Simulation summary

Crystal & Space group & Functional & Remark & Mixing enthalpy with respect to P63/mmc Ru$_3$Ge and P63/mmc Ru$_3$Ga [meV/atom] \\
\hline
Ru$_6$GaGe & P$\bar{6}$m2 & MS-B86bl & doubtful: the cell and its end members may not have kept one structure & 0.722 \\